First-principles data

Task: estimate the r2SCAN meta-GGA result for the (110) surface of strontium hexaboride (SrB6) (Pm-3m) (11.8 Å thick layer).
Answer: work function 4.89 eV
Experimentally, SrB6 (Pm-3m) has a work function of 2.67 eV (thermionic emitter).

Task: estimate the r²SCAN+rVV10 result for a neutral missing oxygen atom (V_{O}) (next to 2 Ni and 2 Ti) in NiTi2O5 (Cmcm) (48-atom supercell, referenced to the pure elements).
Answer: defect formation energy 5.09 eV